Simulation summary

r2SCAN gives VWMn2Fe2AlSi [P-4m2, No. 115] a computed bandgap of 0.00 eV.
DD-r2SCANH predicts that α-LiAlO2 [R-3m] has a computed bandgap of 10.67 eV.
r2SCAN gives Bi2MgO4 [P42/mbc] a computed bandgap of 2.79 eV.
HSE06 predicts that AgAuSc2O4 [P-6m2, No. 187] has a computed bandgap of 2.67 eV.
HSE06 predicts that marcasite-type iron diphosphide has a computed bandgap of 1.56 eV. Measurements on it find a band gap of 0.4 eV (C18).
r2SCANh gives titania [C2/m, No. 12] a computed bandgap of 3.44 eV. In the lab, TiO2 (phase not stated) shows a band gap of 3.2 eV (bulk).
HSE06 gives SrB2Se4 [P21/c] a computed bandgap of 3.10 eV.
r2SCAN predicts that NbRe5N3 [P6_3mc, No. 186] has a computed bandgap of 0.00 eV.
HSE06 predicts that ordered Mg1.5Hg0.5OF2 [Ibca, No. 73] has a computed bandgap of 5.17 eV.
HSE06 gives ordered Cs0.5Li0.5CaReO5 [P2_1, No. 4] a computed bandgap of 3.51 eV.
HSE06 predicts that NbVO5 [Pnma, No. 62] has a computed bandgap of 3.90 eV.
r2SCAN+rVV10 predicts that Bi6Zn2Te4Se2S5 [P3m1, No. 156] has a computed bandgap of 0.14 eV.
DD-r2SCANH with spin-orbit coupling gives Pb2ZnSeF4 [Imm2, No. 44] a computed bandgap of 3.66 eV.
HSE06+D3 gives CaSiAs2 [I-42d, No. 122] a computed bandgap of 1.35 eV.
r2SCAN+rVV10 predicts that C2SF6 [P-1, No. 2] has a computed bandgap of 5.08 eV.
r2SCAN+U predicts that NiW2O6 [P4_2/mnm, No. 136] has a computed bandgap of 1.56 eV.
r2SCAN predicts that RhAuSn3 [P3m1, No. 156] has a computed bandgap of 0.00 eV.
HSE06 predicts that MgSi20As24 [C2/m, No. 12] has a computed bandgap of 1.05 eV.
HSE06 gives Gd12Mg3Al10Si6O48 [P1, No. 1] a computed bandgap of 4.92 eV.
HSE06 gives As2TeSe2 [C2/m, No. 12] a computed bandgap of 1.00 eV. As measured, As2TeSe2 (amorphous) has an optical gap of 1.01 eV (optical absorption edge).
HSE06 gives CrRe3N2 [Amm2] a computed bandgap of 0.00 eV.
HSE06 gives Ba2SbBr [R-3m, No. 166] a computed bandgap of 1.55 eV.
HSE06 predicts that arsenic(V) oxide [P2_1/c, No. 14] has a computed bandgap of 3.24 eV.
HSE06 predicts that LiUO3Br [Imma, No. 74] has a computed bandgap of 2.89 eV.